First-principles data

According to r²SCAN, the Si_B defect (site 4 of 4) in AlB₂P₃ (space group P3m1) (Si doping level: 8.33%) has a lattice parameter along the a axis of 3.416 Å, a lattice parameter c of 17.48 Å, an average distance from the dopant site to its 4 nearest neighbors of 2.267 Å and a change in cell volume per atom of 2.446 %.
According to GGA-PBEsol, MgTl₂SiTe₃Se (space group Cm) has a compression modulus of 26 GPa.
According to r²SCAN, the Se_F defect in Cs₂RbGaF₆ (space group Fm3̄m) (sublattice concentration 1/18) has an energy of substitution of 5.9 eV.
According to r²SCAN+rVV10, the (112̄0) face of BaCaNi₄Ge₂ (space group P6̄m2) (4.1 Å thick film) has a WF of 3.3 eV.